Calculated properties

| compound | symmetry | system | theory | vacuum work function [eV] |
|---|---|---|---|---|
| Sr2ZnReO6 | I4/m | (100) surface | r2SCAN meta-GGA | 3.85 |
| Ta$_2$TiO$_6$(10$\bar{1}$) surface | C2/m, No. 12 | - | r2SCAN meta-GGA | 4.15 |
| PtCoTi(111) surface | Cmcm, No. 63 | - | r2SCAN meta-GGA | 4.29 |
| YCuSi | P63/mmc | (10-13) surface | r2SCAN meta-GGA | 3.44 |
| Pt$_5$Fe(151) surface | Cmmm, No. 65 | - | r2SCAN meta-GGA | 5.28 |
| ZnCo$_2$Zr$_2$(201) surface | P4/mbm, No. 127 | - | r2SCAN meta-GGA | 4.02 |
| PtFe$_8$(101) surface | I4/mmm, No. 139 | - | r2SCAN meta-GGA | 3.91 |
| Ti$_6$O(11$\bar{2}$2) surface | P$\bar{3}$1c, No. 163 | - | r2SCAN meta-GGA | 3.93 |
| Ru2TiGe | Fm-3m | (100) surface | r2SCAN meta-GGA | 3.49 |
| MnPd5 | Cmmm | (131) surface | r2SCAN meta-GGA | 4.92 |
| HfNb6Mo2 | C2/m | (40-3) surface | r2SCAN meta-GGA | 4.59 |
| Ni$_9$Mg$_2$La(11$\bar{2}$6) surface | R$\bar{3}$m, No. 166 | - | r2SCAN meta-GGA | 3.82 |
| RhCrTi$_2$(103) surface | P4/mmm, No. 123 | - | r2SCAN meta-GGA | 4.08 |
| NiFe$_3$N(100) surface | Pm$\bar{3}$m, No. 221 | - | r2SCAN meta-GGA | 4.26 |
| Cd$_5$Au$_2$Ca(103) surface | Immm, No. 71 | - | r2SCAN meta-GGA | 3.87 |
| NiPrO$_3$(11$\bar{2}$0) surface | R$\bar{3}$c, No. 167 | - | r2SCAN meta-GGA | 5.86 |